DFT results

BLYP gives La4Pb3SiO4 (I4mm) (remark: doubtful) a DOS within ~0.4 eV of EF of 0.325 states/eV per atom.